orthorhombic Co4 Ir1 Rh1 (space group No. 71)
functional: r²SCAN
R at λ = 450 nm: 65 %
R at λ = 550 nm: 67 %
R at λ = 633 nm: 67 %
R at λ = 650 nm: 67 %

tetragonal Cu3 Ir1 Pt4 (space group No. 139)
functional: r²SCAN
R at λ = 450 nm: 68 %
R at λ = 550 nm: 70 %
R at λ = 633 nm: 72 %
R at λ = 650 nm: 73 %

tetragonal Mg1 Pr1 Sn1 (space group No. 139)
functional: r²SCAN
R at λ = 450 nm: 44 %
R at λ = 550 nm: 44 %
R at λ = 633 nm: 44 %
R at λ = 650 nm: 44 %

PdPtCuSn (space group I-4m2)
functional: r²SCAN
R at λ = 450 nm: 48 %
R at λ = 550 nm: 49 %
R at λ = 633 nm: 53 %
R at λ = 650 nm: 54 %